We ran GGA-PBEsol on As1 Pd1 Sr1 (No. 194) and found that its mean atomic volume is 23.1 Å^3/atom.

We ran MS-PBEl on Au substituting for Pt (site 1 of 2) in Ti6Pt7Al16 (Fm-3m) (1 in 7) and found that its ΔE_sub is 1.76 eV.

We ran GGA-PBEsol on KBiSeTe (R3m) (remark: doubtful) and found that its directional harmonic mean hole mass ⟨1/m_h*⟩⁻¹ is 1.568 m₀.

We ran GGA-PBEsol on a neutral vacancy on the Al sublattice (V_Al) (10-fold site) in Ag1 Al3 Ga4 (No. 2) (supercell size: 32 atoms) and found that its average outward displacement of the defect's nearest neighbors is -0.108 Å.

We ran mBEEF on Re at the Si position (Re_Si) in iron disilicide (FeSi₂) (No. 123) (substituted fraction x = 1/16) and found that its DOS within ~0.4 eV of E_F is 0.354 states/eV per atom.

When Re at the Cu position (Re_Cu) in T′-lanthanum cuprate (substituted fraction x = 1/5) is calculated with r²SCAN, the total spin moment per cell is 0.955 μB.

When barium tungstate (BaWO₄) (No. 11) is calculated with HSE, the length of lattice vector a is 4.356 Å, the unit cell dimension b is 5.657 Å, the c-axis length is 7.663 Å, the density is 7.015 g/cm³, the avg. NN distance r_NN is 1.967 Å and the angle β between the conventional lattice vectors a and c is 105.0 deg. Measurements on BaWO4 (tetragonal, I41/a) find a density of 6.35 g/cm³.

When C at the Se position (C_Se) in wurtzite cadmium selenide (substituted fraction x = 1/18) is calculated with r²SCAN, the total spin moment per cell is 2 μB.